Computed values

With r2SCAN+rVV10, we obtain for Sr3As11P3 (space group P21, monoclinic) an atomic volume of 25.4 Å³ per atom.
With anisotropic Eliashberg theory in PBEsol, we obtain for Nb2ReTc (space group Fm-3m, cubic) a Tc (aniso. Eliashberg) of 0.0 K.
With PBEsol, we obtain for Sc2AlO3(BO3) (space group C2/m, monoclinic) a computed minimum direct energy gap of 4.18 eV.
Calculations on Au4P2S6 (space group C2/m, monoclinic) with r²SCAN yield a high-frequency dielectric constant ε∞ of 6.91.